Calculated properties

| Formula | Space group | System | Method | Remark | Result |
|---|---|---|---|---|---|
| Li2TlAsS4 | I-42m | +1.5% biaxial strain in the (100) plane | DFT (r2SCAN) | - | median energy of the optical transitions 5.917 eV; energy relative to the unstrained cell 1.371 meV/atom; mean in-plane stress, positive in tension 0.642 GPa |
| Ta2Mo5 | R-3m | +1% biaxial strain in the (10-10) plane | DFT (r2SCAN) | - | density of states within about 0.2 eV of the Fermi level 0.438 states/eV per atom; energy relative to the unstrained cell 3.676 meV/atom; mean in-plane stress, positive in tension 3.886 GPa |
| ZnSc2CSn | P4/mmm | - | DFT (r2SCAN) | - | volume 17.3 Å³ per atom |
| NbSiC2 | R3m | - | r²SCAN+rVV10 | without LO-TO splitting | highest zone-center phonon 846 cm⁻¹ |
| Fe2Co2Pd3 | R3m | +0.8% biaxial strain in the (0001) plane | DFT (r2SCAN) | - | density of states within about 0.2 eV of the Fermi level 0.611 states/eV per atom; spin polarisation near the Fermi level -51.92 %; largest spin moment on one atom 3.189 μB; energy relative to the unstrained cell 1.558 meV/atom; mean in-plane stress, positive in tension 2.390 GPa |
| Ge2Si7C | Imm2 | +1.5% shear strain between [010] and [100] | hybrid DFT (HSE06) | - | calculated smallest direct gap 0.481 eV |
| Pt4S | P-421c | - | rMS-RPBEl | - | volume 14.9 Å³ per atom |
| ordered InAs0.2Sb0.8 | R-3m | at 2 GPa | DFT (r2SCAN) | - | density of states within about 0.2 eV of the Fermi level 0.584 states/eV per atom |
| CaZn2O3 | I-4m2 | - | MACE-MPA-0 (machine-learned potential) | - | volume 14.1 Å³ per atom |
| MgCdCu3Sn | P63mc | - | DFT (PBEsol) | - | volume 15.9 Å³ per atom |
| CdIn2SiO6 | R3 | +4.5% uniaxial strain along [0001] | hybrid DFT (HSE06) | - | calculated band gap 2.79 eV |
| C34H16 | P21/c | -0.75% biaxial strain in the (001) plane | PBEsol+D3(BJ) | - | hole mass (harmonic mean over directions) 2.934 m_e |
| Zr2SnSe6 | P-31m | - | r²SCAN+D3(BJ) | - | bulk modulus 32 GPa |
| MnCoS2 | P-4m2 | - | r²SCAN+rVV10 | - | density of states within about 0.2 eV of the Fermi level 0.586 states/eV per atom; mean Fermi velocity 2.391 10⁵ m/s |
| TiTaMo5 | Fmm2 | - | MACE-MPA-0 (machine-learned potential) | - | bulk modulus 256 GPa |
| Ra2LaOsO6 | Fm-3m | - | MS1 | - | magnetic moment 0.30 μB per atom |
| ordered Sn0.25Ge0.75 | R3m | - | DFT (r2SCAN) | - | formation energy 0.05 eV per atom |
| YTaGe | P4/nmm | - | DFT (PBEsol) | - | lowest optical phonon at the zone centre (negative if imaginary) 112.5 cm⁻¹ |
| KAlTe2 | C2/c | - | DFT (PBEsol) | - | calculated band gap 2.05 eV |
| Cu4ReTe3Se | Cm | on the lattice of Cu4MnTe3Se | DFT (PBEsol) | - | mean distance to the nearest neighbour 2.445 Å; mean distance from the Re site to its 10 nearest neighbours 2.730 Å |
| LiYbSn | P-6m2 | - | DFT (PBEsol) | - | volume 23.3 Å³ per atom |
| Mg3MnO4 | Cmmm | - | DFT (r2SCAN) | not the ground state | magnetic moment 0.62 μB per atom |
| Cs2CdSbH | P21/m | - | DFT (r2SCAN) | - | density 4.269 g/cm³; mean distance to the nearest neighbour 2.636 Å; lattice constant a 7.969 Å; lattice constant b 4.806 Å; lattice constant c 10.77 Å; β of the conventional cell 109.1 ° |
| C3H9ClGe | P21/m | at 4 GPa | optB88-vdW | - | hole mass (harmonic mean over directions) 1.432 m_e |